* hexagonal BaAl8V4O17 (P6_3/mmc, hexagonal): r2SCAN+U mean atomic volume 10.7 A^3/atom
* orthorhombic Zr2IrSn (Pnma, orthorhombic): r²SCAN total magnetic moment per atom 0.00 μB/atom
* tetragonal Heusler Rh2FeSb: r²SCAN shear elastic modulus 72 GPa, elastic modulus (E) 193 GPa
* monoclinic LaNiInRuO6 (P2_1, monoclinic): r2SCAN+U mean atomic volume 11.6 A^3/atom